C₃₅H₃₀BrFN₄O₄ (P1, #1) / r2SCAN+rVV10 / VB1–VB2 splitting 0.24 eV
KPrPdO3 (C2/m) / r2SCAN / VB1–VB2 splitting 0.02 eV